{"formula": "clean cubic TaN(100) in a distorted geometry", "case": "surface Ta atom (bonded to 5 N, and to Cl of the adsorbate; 0.7 Å below the adsorbate-free surface's top heavy atom; one of 2 alike) beside intact adsorbed TiCl4, coverage 0.65 per nm²", "xc": "r2SCAN ΔSCF on r2SCAN+rVV10 geometries", "remark": "its lab check passed, but had no case like this; the thin slab distorts; the surface is metastable, as it has a lower form; the slab is probably too thin, so it may be 0.4 eV off", "core-level Ta 4f7/2 binding-energy shift (relative to the substrate's own line) [eV]": 0.08, "initial-state part of the Ta 4f7/2 shift (relative to the substrate's own line) [eV]": -0.03, "final-state (screening) part of the Ta 4f7/2 shift (relative to the substrate's own line) [eV]": 0.11}
{"formula": "amorphous Ta2O5 with 4.7 OH per nm²", "case": "surface Ta atom (bonded to 5 O, and to Cl of the adsorbate; 1.9 Å below the adsorbate-free surface's top heavy atom) beside reacted HCl (split into Cl (on Ta) and H (on O)), coverage 0.79 per nm²", "xc": "PBEsol ΔSCF on r2SCAN+rVV10 geometries", "remark": "its lab check passed, but had no case like this; one small patch, and a learned potential made the glass; the surface is metastable, as it has a lower form; other products may be lower; less sure for a transition metal in a compound", "core-level Ta 4f7/2 binding-energy shift (relative to the substrate's own line) [eV]": 0.04}